DFT results

Within DD-r²SCAN, a defect pair of a vacant oxygen site and hafnium substituting for indium in InGaZnO4 (P2/m) (ordered cation sublattice, In site [6 O, avg. 2.19 Å] and O site [1 Ga + 3 In, avg. 2.15 Å], net moment 0 μB (charge +3) and 1 μB (charge +2)) (remark: one charge is never the lowest (negative U); the pair isn't bound at some charges; such barriers missed their lab check, and real ones can be far lower) is found to have a classical hole capture barrier at charge +2 from the configuration coordinate diagram of 1.04 eV.
The reaction Ru(cymene)(chd) → Ru(cymene)* + chd* (Ru(cymene)(chd) = (1,3-cyclohexadiene)(p-cymene)ruthenium) at a full inhibitor layer of (dimethylamino)trimethylsilane (bound by SiMe3(NMe2) → SiC5H14N* + ½ H2; 1.9 per nm²), less one molecule per cell, on bare Ru(0001) (1.57 nm² cell, gas at 10 Pa) was studied in transition-state theory on optB88-vdW//r²SCAN+rVV10 (remark: not checked against measurements; a spectator ligand has slipped on or left its metal; an unconfirmed saddle; with estimated vibrations), where its kB T² d ln k/dT for the reaction from the adsorbed state at 250 °C equals 1.15 eV, its log10 of the rate constant from the adsorbed state in s⁻¹ at 250 °C equals 2.0, its common logarithm of the rate coefficient for the reverse process (per second) at 250 °C equals 4.5 and its log10(forward TOF / s⁻¹) at 250 °C, without the back reaction equals 2.0.
an isolated Tc⁰–La⁰ atom pair (lowest-energy spin-unrestricted solution found) was studied in scalar-relativistic r²SCAN (remark: spin-contaminated, so the true ground state's may differ), where its net number of unpaired electrons at 0.7 Å equals 0.00 and its net number of unpaired electrons at 0.9 Å equals 0.00.
a wurtzite Al0.67Sc0.33N(0001) capacitor with short-circuited Pt(111) electrodes (8 cation planes thick, ordered alloy with zigzag chains of the rarer cation, fcc Pt strained to fit the film, single domain, with 1 N added for each outermost cation at its top interface, polarized away from the top interface) was studied in TASK on r²SCAN+rVV10 geometries (remark: the same calculation in HSE06 missed its lab check; an interface reacted), where its Φn (P pointing away from the interface) equals 2.78 eV, its n-type SBH (polarization into the interface) equals 2.63 eV, its φBp at the interface where P points from the electrode into the film equals 1.13 eV and its Φp (P pointing toward the interface) equals 1.29 eV.